First-principles data

SrAcCu2Sb2 (space group P-3m1) by r2SCAN -> net spin moment 0.00 μB per atom
N1 Na1 O2 W1 (space group P212121) by r2SCAN+rVV10 -> E_f -1.76 eV/atom
I6 Ra2 Sr1 (space group Immm) by r2SCAN -> theoretical minimum direct band gap 4.00 eV
ordered Mg0.25Cd0.75Se (space group I-42m) by rev-vdW-DF2 -> crystallographic density Dx 4.96 g/cm³, E_compound − E_competing phases 5 meV/atom
F4 H3 N1 O1 (space group R3m) by BSE on r2SCAN -> X-ray linear dichroism (XLD) at the oxygen K edge 14.171 Mb, energy of the first O K-edge peak below the conduction band minimum (BSE) 7.9 eV
Ge1 Sb1 Te3 Tl1 (space group P3m1) by r2SCAN+rVV10 -> static k value 205.4
Pt4 Sb4 Th3 (space group I-42m) by r2SCAN+rVV10 -> average volume per atom 27.3 Å³/atom
BaAuPb3 (space group I4mm), element: Ba by a learned potential, harmonic, on a structure that the potential relaxed and DFT didn't -> lowest Γ-point optical phonon frequency from a machine-learned potential (negative if imaginary) 28 cm-1, maximum phonon frequency at Γ from a machine-learned interatomic potential (no NAC) 127 cm-1, phonon ω_min over cell-doubling q (ML potential, < 0 if imaginary) 17 cm-1, largest imaginary phonon frequency from a machine-learning potential (given as negative, 0 if none) 0 cm-1, MLIP maximum phonon frequency 131 cm-1, average phonon frequency from a machine-learning interatomic potential 70 cm-1
Ag1 Ga1 Te4 Zn2 (space group Pmn21) by r2SCAN+rVV10 -> crystallographic density Dx 5.84 g/cm³, E_compound − E_competing phases 9 meV/atom, E_coh per atom 2.86 eV/atom
Al2 Pt1 Sr1 (space group Cmcm) by r2SCAN -> theoretical band gap Eg 0.00 eV
Hf1 N1 Sc2 (space group P63/mmc) by phonons alone in PBEsol, at 300 K -> electron mean free path λ (300 K) 1.7 nm
TlLaS2 (space group R-3m) by HSE06 -> theoretical minimum direct band gap 3.20 eV, theoretical band gap with SOC 2.60 eV
BaCuSbTe3 (space group Pmn21) by r2SCAN -> net spin moment 0.00 μB per atom
Cs1 H4 O5 Sb1 (space group P-1) by HSE06 -> average volume per atom 12.9 Å³/atom
Rb2SnO3 (space group Cmc21) by r2SCAN (remark: or more) -> hole effective mass in the heaviest direction 50 mₑ
Al1 O3 Rh1 (space group C2/m) by DD-r2SCANH with spin-orbit coupling -> DD-r2SCANH minimum direct gap minus fundamental gap 0.04 eV